{"compound": "α-Ga2O3 (R-3c) with F/(F+O) = 2.08% (1.3×10²¹ cm⁻³)", "system": "periodic array of neutral dopants, at the undoped r2SCAN lattice, no spin-orbit coupling", "method": "HSE06 on r2SCAN geometries", "remark": "this method missed its lab check", "cc component of the optical mass tensor for undoped host bands rigidly filled to the same electron density [m0]": 0.439, "conductivity effective mass perpendicular to c (pristine host, rigid-band model, same electron density) [m0]": 0.414}